Simulation summary

1. a-InGaZnO4, O atom (of a hydroxyl; neighbours Ga at 1.88 Å (which has 4 O), Zn at 2.09 Å (5 O), Zn at 2.25 Å (5 O); H at 0.974 Å; 0.97 Å from the defect) at interstitial H (charge +1; as a hydroxyl; nearest metals Ga at 2.4 Å, Zn at 2.5 Å, Zn at 2.7 Å, Zn at 2.8 Å and Ga at 3.0 Å): LAK on r²SCAN geometries (remark: such values missed their lab check; a learned potential made the glass) ¹⁷O quadrupole coupling C_Q (eQV_zz/h) -6.43 MHz, quadrupolar asymmetry 0.79
2. amorphous oxide with a metal composition of In:Ga:Zn = 2:2:1, O atom (bonded to 2 Ga and 1 Zn; 2.91 Å from the defect) at interstitial H (charge +1; as a hydroxyl; nearest metals Zn at 2.3 Å, Zn at 2.5 Å, In at 2.7 Å, Ga at 2.9 Å and Ga at 3.0 Å): LAK on r²SCAN geometries (remark: such values missed their lab check; a learned potential made the glass; includes a lasting rearrangement of the glass) ¹⁷O quadrupole coupling C_Q (eQV_zz/h) 5.42 MHz
3. amorphous In-Zn-O with In:Zn = 1:3, O atom (bonded to 2 In and 1 Zn; 3.09 Å from the defect) at an O vacancy holding one H (charge -1; as H on metal; the missing O was bonded to 4 Zn; nearest metals Zn at 1.3 Å, Zn at 1.7 Å, Zn at 1.7 Å, Zn at 2.8 Å and In at 3.3 Å): HSE06 on r²SCAN geometries (remark: such values missed their lab check; a learned potential made the glass; it may ionize in a larger cell; metals trap two of the electrons, and in HSE06 such forms are almost never as stable as charge +1; includes a lasting rearrangement of the glass) ¹⁷O quadrupole coupling C_Q (eQV_zz/h) 4.24 MHz
4. amorphous In-Zn oxide (In:Zn = 1:5), O atom (bonded to 1 In and 3 Zn; 3.02 Å from the defect) at interstitial H (charge +1; as a hydroxyl; nearest metals Zn at 2.5 Å, Zn at 2.5 Å, Zn at 2.6 Å, Zn at 2.7 Å and Zn at 2.8 Å): r²SCAN (remark: such values missed their lab check; a learned potential made the glass; includes a lasting rearrangement of the glass; the sign means little, as η is near 1) ¹⁷O quadrupole coupling C_Q (eQV_zz/h) -2.31 MHz, quadrupolar asymmetry 0.99